Computed values

We ran r²SCAN on R3m InGaZnO4 with Pb substituted for 6.25% of the In atoms (7.7×10²⁰ cm⁻³) (non-SOC calculation, crystal with distinct Ga and Zn layers, ordered array of charge-neutral dopants, undoped lattice constants from r2SCAN) (remark: not checked against measurements; its carriers are neither clearly free nor bound) and found that its mean energy of the minority-spin Pb s level in the conduction band (above the valence band edge) is 1.89 eV, its bottom of the minority-spin Pb s level in the conduction band (above the valence band edge) is 1.78 eV, its top of the minority-spin Pb s level in the conduction band (above the valence band edge) is 1.97 eV, its filling of the minority-spin Pb s level in the conduction band is 0.0 % and its share on Pb of the minority-spin Pb s level in the conduction band is 30 %.
When gaseous TiCl3(Me-amd) (name: trichloro(N,N'-dimethylacetamidinato)titanium) is calculated with ωB97M-V//ωB97X-D3(BJ), the change in the cation's energy on relaxing from the neutral's geometry is -0.53 eV and the change in the anion's energy on relaxing from the neutral's geometry is -0.54 eV.
We ran r2SCAN+rVV10 on rev-vdW-DF2 geometries on an ordered monolayer of the carboxylic acid C7H6O2 (R-COOH → RCOO* + ½ H2, R = phenyl) on bare WC(0001), ending in W (3.9 molecules/nm², 2 per cell) (remark: not checked against measurements) and found that its work function of the uncoated surface is 5.15 eV.
We ran r²SCAN on an O atom (bonded to 4 Zn; 3.81 Å from the defect) at an O vacancy with one H 2.2 Å away (charge -1; as H on metal; the missing O was bonded to 2 Ga and 1 Zn; the metals nearest to the vacant site are Ga at 1.6 Å, Zn at 1.7 Å, Ga at 2.7 Å, Zn at 3.1 Å and Zn at 3.2 Å) in amorphous 1:1:2 indium-gallium-zinc oxide (remark: not checked against measurements; a learned potential made the glass; metals trap two of the electrons, and in HSE06 such forms are almost never as stable as charge +1; includes a lasting rearrangement of the glass; without the cell's charged background, about 0.2 eV higher per unit of positive charge; with the core hole its sign may differ) and found that its initial-state O 1s binding-energy shift (relative to its element's mean in the defect-free film) is -0.44 eV and its initial-state O 1s binding-energy shift (relative to the same atom without the defect) is -0.16 eV.
We ran HSE on a defect pair of a fluorine-on-oxygen substitution and a lanthanum-on-zirconium substitution in HfZrO4 in #7 (polar orthorhombic phase, Hf and Zr in alternate (001) planes, charge +1, spin 1/2, on the O site with 2 Hf and 1 Zr at a mean 2.11 Å, about C1 symmetry, nucleus: O with 1 O at 2.07 Å, 2 Hf at 2.20 to 2.33 Å and 2 Zr at 2.21 to 2.26 Å, 2.07 Å from the atom with the most spin) (remark: a lower, rearranged state exists) and found that its principal ¹⁷O hyperfine value (smallest in size) is -6.89 MHz, its principal ¹⁷O hyperfine value (middle in size) is -7.32 MHz, its principal ¹⁷O hyperfine value (largest in size) is -204 MHz and its core-polarization part of the isotropic ¹⁷O hyperfine coupling is 56.4 MHz.
When an O atom (bonded to 2 In and 1 Ga; 3.47 Å from the defect) at interstitial H (charge +1; as a hydroxyl; nearest metals In at 2.3 Å, In at 2.6 Å, In at 2.7 Å, In at 2.9 Å and In at 3.3 Å) in amorphous 3:1:1 indium-gallium-zinc oxide is calculated with HSE06 on r2SCAN geometries (remark: such values missed their lab check; a learned potential made the glass; includes a lasting rearrangement of the glass), the quadrupole coupling C_Q of ¹⁷O is 5.24 MHz.
When the reaction MoHCp(CO)3* → MoCp(CO)3* + H* on Mo(110) precovered with 9.1 CO per nm² (A = 1.75 nm²) is calculated with harmonic transition-state theory on RPBE//rev-vdW-DF2 (remark: may be too fast, as any rise to the separated fragments isn't counted), the log10 of the forward rate constant in s⁻¹ (200 °C) is 12.6, the log10 of the forward rate constant in s⁻¹ (300 °C) is 12.7 and the log10 of the forward rate constant in s⁻¹ (400 °C) is 12.8.
When HF-mediated Si–N bond breaking with H3O⁺ participation in the Si(NHSiH3)(OH)2-NHSiH3 cluster model of SiN_x in aqueous media (reactants plus 3 explicit H2O, preformed etchant complex conc. 1 M, associative mechanism) is calculated with ωB97M-V/C-PCM//B3LYP-D4 (remark: this method missed its lab check), the Gibbs energy of the second intermediate relative to the separated reactants (adduct, 25 °C) is -17.6 kJ/mol, the Gibbs energy of the second transition state relative to the separated reactants (H transfer, 25 °C) is -17.0 kJ/mol and the Gibbs energy of the third intermediate relative to the separated reactants (adduct, 25 °C) is -57.9 kJ/mol.
When a surface O atom (bonded to H and 2 La; accepting an H bond from N; 0.1 Å above the adsorbate-free surface's top heavy atom) beside intact adsorbed aniline on hydroxylated hexagonal La2O3(0001) with a surface OH concentration of 10.0 × 10¹⁴ cm⁻² (adsorption density 0.83 nm⁻²) is calculated with PBEsol ΔSCF on r2SCAN+rVV10 geometries (remark: its lab check passed, but had no case like this; one of several forms of this termination; the surface is metastable, as it has a lower form; a bond of the surface opens; a little less sure, as it converged slowly), the core-level O 1s binding energy (from the vacuum level of the adsorbate-free surface, calibrated to one measured line) is 534.57 eV.
When an O atom (bonded to C and Al; accepting an H bond from O; one of 3 alike) of intact adsorbed Al(OiPr)3 on hydroxylated alpha-phase Al2O3 (0001) with 15.3 × 10¹⁴ bridging OH groups per cm² (adsorption density 0.73 nm⁻²) is calculated with r2SCAN+rVV10, the bond length O-C is 1.42 Å, the bond length O-Al is 1.73 Å, the hydrogen-bond length from H to its acceptor (accepted from O) is 1.88 Å and the height above the adsorbate-free surface's top heavy atom is 2.4 Å.
When gaseous TaO(NH2)2 (name: diamidooxotantalum) is calculated with binary-encounter-Bethe (BEB) theory on G0W0 levels//ωB97X-D3(BJ) (remark: not checked against measurements), the electron-impact ionization rate coefficient (Maxwellian electrons, kT = 2 eV) is 6.1e-16 m³/s, the electron-impact ionization rate coefficient (Maxwellian electrons, kT = 3 eV) is 3.8e-15 m³/s, the electron-impact ionization rate coefficient (Maxwellian electrons, kT = 5 eV) is 2.1e-14 m³/s and the electron-impact ionization rate coefficient (Maxwellian electrons, kT = 10 eV) is 9.5e-14 m³/s.
We ran r2SCAN+rVV10 on the band of the Si-O stretch of O bonded to Hf and Si (mixed with the Si-O stretch of OH bonded to Si; the higher in wavenumber of 2 such; one mode per cell) at the reacting site after the step O-H* + (O)2Hf(C5H5)(NMe2)* → (O)3Hf(C5H5)* + HNMe2 (earlier: HfCp(NMe2)3 binds at O-H and loses NMe2 as HNMe2, then the grafted group loses NMe2 as HNMe2 to another O-H) on amorphous SiO2 surface carrying 4.1 × 10¹⁴ OH/cm² (simulation cell of 1.5 nm²) (remark: one small patch, and a learned potential made the glass; the product may have lower forms) and found that its mean length of the stretching bonds is 1.617 Å, its Cartesian force constant between the bond's two atoms (along the bond) is 25.4 eV/Å² and its share of the named motion in the band is 51 %.